First-principles data

## 4H-silicon carbide, Fe incorporated on the Si sublattice, polytype 4H, Si h-site, defect charge -1, spin 2S = 5
HSE06 (partly with r²SCAN force constants) + T-matrix results
remark: not checked against measurements; the defect's scattering is probably a little low; a charged defect's resonance can depend on the cell's size; leaves out scattering by the defect's spin or reorientation
lowest resonant phonon-scattering frequency (sharp or broad, from the scattering phase shifts): 6.6 THz

## diamond (carbon), substitutional Te impurity, charge state +2
PBEsol (partly with r²SCAN force constants) + T-matrix results
remark: not checked against measurements; from a small supercell, whose images affect the defect strongly
lowest resonant phonon-scattering frequency (sharp or broad, from the scattering phase shifts): 6.5 THz